Simulation summary

Compound & Space group & System & Theory & Remark & Result & experiment \\
\hline
Ga5PAs4 & I-4 & - & MACE-MPA-0 (machine-learned potential) & - & lowest zone-center optical phonon frequency (negative if imaginary) 88.13 cm⁻¹ & - \\
gamma-TiAl & - & - & HSE06 & - & DOS near E$_{F}$ (about ±0.2 eV) 0.553 states/eV per atom; average Fermi velocity 5.457 10⁵ m/s & - \\
ordered Sn$_{0.2}$Si$_{0.2}$Ge$_{0.6}$ & C2/m & - & r2SCAN & - & density 4.967 g cm⁻³; avg. NN distance r$_{NN}$ 2.456 angstrom; lattice parameter a 13.58 angstrom; b lattice parameter 4.099 angstrom; lattice parameter c 10.03 angstrom; conventional unit cell angle β 119.2 degrees & - \\
ordered Ga$_{0.5}$Al$_{0.5}$N & R3m & - & HSE12s & - & calculated VBM–CBM gap 4.20 eV & - \\
SrMgTl$_{2}$Cl$_{6}$ & R$\bar{3}$ & - & DSH & - & calculated VBM–CBM gap 6.70 eV & - \\
Ba$_{2}$ZrTiO$_{6}$ & Fm$\bar{3}$m & +1.5% uniaxial strain along [111], other dimensions held & r2SCAN & - & static ε$_{r}$ 284.6 & - \\
K$_{3}$LuBr$_{6}$ & C2/m & - & r2SCAN+D3(BJ)-ATM & - & orientationally averaged electronic relative permittivity ε$_{r}$,∞ 2.671; direction-averaged n(0) 1.634 & - \\
InGa$_{5}$P$_{3}$Bi$_{3}$ & P3m1 & - & vdW-DF3-opt2 & - & DOS near E$_{F}$ (about ±0.4 eV) 0.230 states/eV per atom & - \\
cubic ZnS & - & -2% uniaxial strain along [001] & HSE06 & - & calculated direct band gap 3.191 eV & unstrained ZnS (sphalerite, F-43m): band gap = 3.6 eV (at Γ) \\
Ta$_{2}$NbC$_{2}$Si & I4mm & - & PBEsol & - & formation energy -0.37 eV atom⁻¹ & - \\
ZrTaGa & P4/nmm & - & PBEsol & - & volume 18.5 A^3/atom & - \\
ordered Sr$_{0.25}$Ca$_{0.75}$Cl$_{2}$ & Pm$\bar{3}$m & - & PET-OMat-S (machine-learned potential) & - & volume 26.5 A^3/atom & - \\
RbKSb2S4 & C2 & +0.8% biaxial strain in the (001) plane & DD-RSH-CAM & - & calculated VBM–CBM gap 3.10 eV & - \\
Cu$_{3}$Al & R$\bar{3}$m & - & mBEEF & doubtful & DOS near E$_{F}$ (about ±0.2 eV) 0.266 states/eV per atom; average Fermi velocity 8.068 10⁵ m/s & - \\
Au$_{3}$Cu & Pm$\bar{3}$m & - & EAM (force field) & without LO-TO splitting & top zone-centre optical mode 155 cm⁻¹ & - \\
MgY$_{2}$ScC & P4/mmm & - & HSE06 & - & volume 23.0 A^3/atom & - \\